First-principles data

Task: estimate the transition-state theory on r²SCAN+rVV10 (no better than guessing on published processes) result for the initial uptake of bis(ethylcyclopentadienyl)ruthenium after the inhibitor 3-hexyne (100 Pa; a layer with a one-molecule gap in each cell wherever it stays) on bare W(110) against SiOCH (modelled by methylated amorphous SiO2 with 2.8 Si-CH3 and 1.4 OH per nm²) (p_precursor = 10 Pa) (remark: this method missed its lab check on sticking probabilities; first steps on ideal surfaces, not a film's selectivity; one patch of a glass that a learned potential made; the limits are for a further step that takes 1 s or no time; the slab may have a lower form; this approach missed its lab check on selectivity; uptake on SiOCH may be too high; uptake on W(110) may be too low).
Answer: lower estimate of log10 of the relative uptake rate, W(110) vs. SiOCH, at T = 150 °C 14.0 and upper estimate of log10 of the uptake rate on W(110) relative to SiOCH at 150 °C 17.9